Calculated properties

compound, space group, method, crystallographic density D_x [g/cm³], energy relative to competing phases [meV per atom], density of states at the Fermi level [per eV per atom]
Pt₂SbTe₂, "P6₃/mmc, No. 194", r2SCAN+D4, 10.92, 31, 0.33